At the r2SCAN meta-GGA level, the Σ9 (114)[1-10] symmetric tilt grain boundary in bcc W (pulled along its normal at 0 K with the lateral lattice held, 34-site bicrystal 4.5 Å across at its narrowest with boundaries 13 Å apart, 450 eV cutoff, strain counted from the clean bicrystal's length) shows a distance between the W-W neighbours that the load stretches most (at the highest stress) of 4.12 Å, a radius of the largest void, to the nearest nucleus (at the highest stress) of 2.5 Å and a largest lateral slip between neighbouring atoms (at the highest stress) of 0.4 Å.